Computed values

tetragonal Li2MgCdAs2 in P-4m2 was studied in HSE06, where its calculated E_gap equals 1.6 eV.
Within r2SCAN+U, SrCoTi2O6 in R3 is found to have a calculated E_gap of 3.1 eV.
GaAl2CrO6 in R3 was studied in r2SCAN+U, where its enthalpy of formation equals -2.8 eV per atom.
Within r2SCAN, tetragonal Sr2CaTeO6 in I4/m is found to have a net magnetic moment μ of 0.0 Bohr magnetons per atom.
orthorhombic Ti2CrC3 in Immm was studied in r2SCAN, where its calculated E_gap equals 0.0 eV.
monoclinic ThHfO4 in C2/c was studied in HSE06, where its calculated E_gap equals 6.5 eV.
Within optB86b-vdW, HgSe in Cmcm is found to have a net magnetic moment μ of 0.0 Bohr magnetons per atom.
Within HSE06, tetragonal Bi4Au2O9 in P-421c is found to have a calculated direct gap E_g^dir of 2.36 eV and a calculated E_g^SOC of 2.03 eV.